Simulation summary

We ran HSE06 at r²SCAN's lattice on the C–C complex (C<sub>Si</sub>–C<sub>Si</sub>) in quartz (SiO<sub>2</sub>) [P3<sub>2</sub>21, no. 154] (charge +1, C1 symmetry) and found that its bond length C-O (the shortest at the defect) is 1.198 Å and its mean distance from C to 3 O neighbours (for the defect's C with the longer distance to its nearest O) is 1.273 Å.

When an O atom (neighbours Ga at 1.87 Å (which has 5 O), Zn at 1.92 Å (5 O), Ga at 1.93 Å (5 O)) in amorphous InGaZnO<sub>4</sub> with a low mass density of 5.53 g cm⁻³ (defect-free, quenched sample 2, 1 eV broadening, energy scale calibrated to ZnO's measured peak) is calculated with LAK with a full core hole on r²SCAN geometries (remark: not checked against measurements; a learned potential made the glass), the peak cross-section of the O K-edge absorption (1st of 3 peaks) is 0.98 Mb, the peak cross-section of the O K-edge absorption (2nd of 3 peaks) is 1.00 Mb and the peak cross-section of the O K-edge absorption (3rd of 3 peaks) is 0.36 Mb.